We ran r2SCAN on r2SCAN+rVV10 geometries on a surface O atom (bonded to 2 H and Al; donating an H bond to O; level with the adsorbate-free surface's top heavy atom) beside reacted HCOOH (split into CHO2 (on Al) and H (on O)) on a-Al₂O₃ (7.2 OH/nm²) (coverage 0.90 per nm²) (remark: one small patch, and a learned potential made the glass; the surface is metastable, as it has a lower form; other products may be lower) and found that its Bader charge of O (ground state) is -1.36 e and its Bader charge of O (with the core hole, counting its charge) is -0.81 e.
When the vacancy–Li complex (V_O–Li_Zn) in GaInO₄Zn (space group P2/m) (Ga and Zn ordered in rows, charge +1, on the O site with 1 Zn at 1.98 Å and 3 In at 2.15 to 2.17 Å) is calculated with r2SCAN, the Bader charge of O (one atom 1.9 Å from the defect's centre) is -1.32 e, the Bader charge of O (one atom 2.2 Å from the defect's centre) is -1.33 e, the Bader charge of O (one atom 2.3 Å from the defect's centre) is -1.33 e, the Bader charge of In (one atom 2.8 Å from the defect's centre) is 1.89 e, the Bader charge of In (mean over 2 atoms 3.1 Å from the defect's centre) is 1.87 e and the Bader charge of O (one atom 3.1 Å from the defect's centre) is -1.32 e.
When an O atom (bonded to W, and to Al and Ru of the surface) of intact adsorbed WOCl4 on bare RuAl(110) surface (coverage 1.00 per nm²) is calculated with r2SCAN on r2SCAN+rVV10 geometries (remark: at best metastable, as a reacted form is lower), the Bader charge of O (ground state) is -1.13 e, the Bader charge of O (with the core hole, counting its charge) is -0.77 e and the adsorbate's gain of Bader electrons with the core hole (which overstates the charge transfer) is 0.81.
When an O atom (bonded to N, and to Mo of the surface) of intact adsorbed N2O on Mo(110)-(2×1) with 0.5 ML of O in threefold hollow sites (coverage 0.89 per nm²) is calculated with r2SCAN on r2SCAN+rVV10 geometries (remark: at best metastable, as a reacted form is lower), the Bader charge of O (ground state) is -0.54 e, the Bader charge of O (with the core hole, counting its charge) is -0.42 e and the adsorbate's gain of Bader electrons with the core hole (which overstates the charge transfer) is 0.80.
When the Sn–Ge complex (Sn_Si–Ge_Si) in alpha-quartz O₂Si (space group P3₂21) (charge 0) is calculated with r2SCAN, the Bader charge of O (one atom 0.8 Å from the defect's centre) is -1.25 e, the Bader charge of O (one atom 2.3 Å from the defect's centre) is -1.46 e, the Bader charge of O (one atom 2.5 Å from the defect's centre) is -1.44 e, the Bader charge of O (one atom 2.8 Å from the defect's centre) is -1.46 e, the Bader charge of O (mean over 2 atoms 3.0 Å from the defect's centre) is -1.44 e and the Bader charge of O (one atom 3.1 Å from the defect's centre) is -1.44 e.
We ran r2SCAN on r2SCAN+rVV10 geometries on a surface O atom (bonded to 3 Ru, and to Si of the adsorbate; 0.4 Å above the adsorbate-free surface's top heavy atom) beside reacted SiMe3Cl (split into C3H9Si (on O) and Cl (on Ru)) on Ru(0001) with a quarter monolayer of atomic oxygen adsorbed at hcp hollows in a (2×2) arrangement (coverage 0.99 per nm²) (remark: other products may be lower) and found that its Bader charge of O (ground state) is -1.31 e and its Bader charge of O (with the core hole, counting its charge) is -0.87 e.
We ran r2SCAN on Ag at the Hf position in monoclinic HfO₂ (space group P2₁/c) (charge -1) and found that its Bader charge of O (one atom 3.1 Å from the defect's centre) is -1.30 e, its Bader charge of O (one atom 3.2 Å from the defect's centre) is -1.30 e, its Bader charge of Hf (one atom 3.3 Å from the defect's centre) is 2.64 e, its Bader charge of Hf (one atom 3.5 Å from the defect's centre) is 2.64 e, its Bader charge of Hf (mean over 3 atoms 3.6 Å from the defect's centre) is 2.65 e and its Bader charge of Hf (one atom 3.9 Å from the defect's centre) is 2.63 e.
When an O atom (in CO; bonded to C, and to 2 W of the surface) of the adsorbed product of the step Mo(CO)6 → Mo(CO)5* + CO* on bare W(110) surface (coverage 0.88 per nm²) is calculated with r2SCAN on r2SCAN+rVV10 geometries (remark: the product may have lower forms), the Bader charge of O (ground state) is -1.19 e, the Bader charge of O (with the core hole, counting its charge) is -0.78 e and the adsorbate's gain of Bader electrons with the core hole (which overstates the charge transfer) is 0.89.
When As at the Ga position in β-Ga₂O₃ (charge +2, on the Ga site with 4 O at 1.84 to 1.87 Å) is calculated with r2SCAN, the Bader charge of O (mean over 4 atoms 1.7 Å from the defect's centre) is -1.21 e, the Bader charge of Ga (mean over 2 atoms 3.1 Å from the defect's centre) is 1.92 e, the Bader charge of O (mean over 3 atoms 3.3 Å from the defect's centre) is -1.29 e, the Bader charge of Ga (one atom 3.3 Å from the defect's centre) is 2.00 e, the Bader charge of Ga (mean over 2 atoms 3.4 Å from the defect's centre) is 2.00 e and the Bader charge of O (mean over 3 atoms 3.4 Å from the defect's centre) is -1.29 e.
When an O atom (bonded to O, and to 2 Ir of the surface) of intact adsorbed O3 on p(2×2)-O/Ir(111) (0.25 ML, fcc hollow) (coverage 0.98 per nm²) is calculated with r2SCAN on r2SCAN+rVV10 geometries (remark: at best metastable, as a reacted form is lower), the Bader charge of O (ground state) is -0.40 e, the Bader charge of O (with the core hole, counting its charge) is -0.30 e and the adsorbate's gain of Bader electrons with the core hole (which overstates the charge transfer) is 0.82.
When a surface O atom (bonded to Ti; accepting an H bond from N, accepting 2 H bonds from O; 0.3 Å below the adsorbate-free surface's top heavy atom) beside reacted SiMe3(NMe2) (turned into C5H16NSi (with H from the slab, with no bond to the surface)) on hydroxylated anatase TiO2(001), with 4.7 terminal OH per nm² (coverage 0.78 per nm²) is calculated with r2SCAN on r2SCAN+rVV10 geometries (remark: the real surface's full reconstruction is left out; other products may be lower), the Bader charge of O (ground state) is -1.12 e and the Bader charge of O (with the core hole, counting its charge) is -0.70 e.
We ran r2SCAN on r2SCAN+rVV10 geometries on an O atom (in C2HF3O2; bonded to C, and to Si of the surface) of reacted CF3COOH (inserted into a surface Si-Si bond) on Si(100)(2×1) with 0.5 ML OH and 0.5 ML H paired on each dimer, with OH confined to one side of the row (coverage 0.85 per nm²) (remark: other products may be lower) and found that its Bader charge of O (ground state) is -1.40 e, its Bader charge of O (with the core hole, counting its charge) is -0.82 e and its adsorbate's gain of Bader electrons with the core hole (which overstates the charge transfer) is 0.30.
We ran r2SCAN on F on O's site next to a vacancy of O in HfZrO4 (space group Pc) (polar orthorhombic phase, Hf and Zr in alternate (001) planes, charge -3, on the O site with 2 Hf at 2.04 to 2.13 Å and 1 Zr at 2.17 Å and the O site with 2 Zr at 2.04 to 2.16 Å and 1 Hf at 2.13 Å, atom: O with 2 Hf at 2.06 to 2.17 Å and 2 Zr at 2.16 to 2.77 Å, 5.4 Å from the defect) and found that its Bader charge of O (ground state) is -1.34 e and its change in the Bader charge of O (from the perfect crystal) is 0.00 e.
We ran r2SCAN on the vacancy–N complex (V_O–N_O) in wurtzite OZn (space group P6₃mc) (charge +1) and found that its Bader charge of O (one atom 4.0 Å from the defect's centre) is -1.27 e, its Bader charge of O (mean over 2 atoms 4.3 Å from the defect's centre) is -1.26 e, its Bader charge of Zn (one atom 4.6 Å from the defect's centre) is 1.28 e and its Bader charge of O (mean over 2 atoms 4.6 Å from the defect's centre) is -1.26 e.
When one additional O atom incorporated in an amorphous Ru₇₂B₂₈ matrix (in one cell, at the most stable site, with nearby atoms Ru 1.98, Ru 1.98, Ru 2.01, Ru 2.02 Å away) is calculated with r2SCAN (remark: a learned potential made the glass), the Bader charge of O is -0.95 e, the rough partial volume of O is 9.2 Å³ and the largest displacement of a host atom (one of Ru) is 0.40 Å.
We ran r2SCAN on an O atom (bonded to 3 Al at 1.89 to 2.05 Å and 1 Ti at 2.21 Å; 2.3 Å from the defect's centre; 2.1 Å into the amorphous Al2O3 from the electrode's outer plane) at an O vacancy (3.9 Å into the amorphous Al2O3 from the electrode's outer plane) in a stack of TiN(001)–amorphous Al₂O₃–TiN(001) junction with O added at an areal density of 5.2 nm⁻² (remark: one small model of the interface; the stack has a lower, rebuilt form) and found that its Bader charge of O (ground state) is -1.64 e and its gain of electrons on the atom with a core hole (in the bands within about 1 eV of the Fermi level) is 0.00.
When a surface O atom (bonded to 4 Mg, and to Si of the adsorbate; 0.5 Å above the adsorbate-free surface's top heavy atom) beside reacted SiMe3Cl (split into C3H9Si (on O) and Cl (on Mg)) on bare MgO(100) (coverage 0.71 per nm²) is calculated with r2SCAN on r2SCAN+rVV10 geometries (remark: other products may be lower), the Bader charge of O (ground state) is -1.70 e and the Bader charge of O (with the core hole, counting its charge) is -0.99 e.
We ran r2SCAN on r2SCAN+rVV10 geometries on a surface O atom (bonded to 3 Zr, and to B of the adsorbate; 0.8 Å below the adsorbate-free surface's top heavy atom) beside reacted B2H6 (rearranged) on hydroxylated monoclinic ZrO₂(1̄11) surface (4.5 bridging OH/nm²) (coverage 0.75 per nm²) (remark: other products may be lower) and found that its Bader charge of O (ground state) is -1.50 e and its Bader charge of O (with the core hole, counting its charge) is -0.90 e.